First-principles data

tetragonal Ir12Hf3Sc in #123, neutral iridium vacancy (V(Ir)) (site 4 of 5), cell size N_atoms = 32; r2SCAN meta-GGA; DOS within ~0.4 eV of EF: 0.786 states/eV per atom
Co6Al5CdSi3 in C2/m, close pair; BLYP; DOS within ~0.4 eV of EF: 0.618 states/eV per atom
perovskite MoCaO3, tantalum on the molybdenum site (Ta(Mo)), 1/8 substitution; r2SCAN meta-GGA; DOS within ~0.4 eV of EF: 0.463 states/eV per atom
SrAu2Ga in P63/mmc, Cd substituting for Au, 1 in 16; r2SCAN+SOC; DOS within ~0.4 eV of EF: 0.432 states/eV per atom
IrSn in P-3m1, Lu substituting for Ir, 1 in 18; r2SCAN meta-GGA; DOS within ~0.4 eV of EF: 0.411 states/eV per atom
cubic Zr3HfP4 in #221, neutral phosphorus on the hafnium site (P(Hf)), cell size N_atoms = 32; DFT (PBEsol); DOS within ~0.4 eV of EF: 0.447 states/eV per atom
Ti4V2C3N3 in P3m1, neutral C-on-N antisite (site 3 of 3), 48-atom cell; GAM; DOS within ~0.4 eV of EF: 0.449 states/eV per atom
HfTe2 in P-3m1, Ta substituting for Hf, under -2.4% of biaxial strain in the (0001) plane, 11.1% Ta; rev-vdW-DF2; DOS within ~0.4 eV of EF: 0.341 states/eV per atom